DFT results

Within HSE06, an O vacancy in tetragonal YTaO₄ (I4₁/a, tetragonal) (remark: further charges may be stable) is found to have an ε(+/2+) − Ev of 3.55 eV, an Ec − ε(+/2+) of 2.50 eV, an ε(0/+) − Ev of 4.03 eV and an Ec − ε(0/+) of 2.02 eV.
A Mg vacancy in Mg₃TeO₆ (R3, rhombohedral) (3a site at (0, 0, 0.49)) was studied in HSE06, where its ε(2-/-) − Ev equals 1.76 eV and its Ec − ε(2-/-) equals 3.28 eV.